Computed values

- the reaction Si2H6* + F* → SiH3SiH2* + HF* on Ir(211) precovered with 12.8 F per nm², 1.09 nm² cell: r2SCAN+rVV10//rev-vdW-DF2 (remark: the same calculation in rev-vdW-DF2 missed its lab check on clean surfaces' barriers; the layer rearranges into a higher form than its reference, and a lower one may exist; a pose with a barely broken bond is lower; an adsorbed state may be short-lived; it may split as it lands; an earlier saddle may be higher; the top lies below the separated reactants or products) activation barrier from the separately adsorbed reactants -0.55 eV
- Langmuir–Hinshelwood step Si2H6* + F* → SiH3SiH2* + HF* on the (0001) surface of Ru precovered with 11.8 F per nm², simulation cell of 1.02 nm² in the surface plane: r2SCAN+rVV10//rev-vdW-DF2 (remark: the same calculation in rev-vdW-DF2 missed its lab check on clean surfaces' barriers; it may split as it lands; only an estimate, as no saddle converged) activation barrier from the separately adsorbed reactants 0.16 eV